Simulation summary

rhombohedral GST-427 was studied in r2SCAN+D4, where its magnetic moment equals 0.00 μB per atom. A neutral N monovacancy in SiPN3 [P21] (nitrogen chemical potential at its upper limit) was studied in r²SCAN, where its formation energy equals 3.66 eV. Within HSE06, the cesium terbium sulfide CsTbS2 [P63/mmc] (remark: 4f levels left out) is found to have a calculated least direct gap of 3.73 eV. AgCuZnSiTe4 [I-4] was studied in r2SCAN+rVV10, where its shear modulus equals 21 GPa and its Young's modulus equals 57 GPa. rhombohedral silver antimony telluride (pair: Ag Sb) was studied in a learned potential, where its cost of the cheapest exchange of two atoms by a learned potential, in cells that it relaxed and DFT didn't equals 0.26 eV and its height of the lowest other order in the smallest cells, or in any if it lies clearly below the crystal, by a learned potential, in cells that it relaxed and DFT didn't equals 12 meV per atom. The (104) surface plane of lanthanum palladium copper silicide LaPdCuSi2 [I-4m2] was studied in r²SCAN, where its surface energy equals 1.34 J/m². La3NI3 [P21/m] was studied in r2SCAN+rVV10, where its bulk modulus equals 36 GPa. Within r²SCAN, the Mn-Co compound MnCo2 [P-3m1] is found to have a largest atomic moment of 3.40 μB, a magnetisation of 2.37 T, a size of the spin polarisation at Fermi level of 50 % and a lead of parallel spins over the best other order of 190 meV per magnetic atom.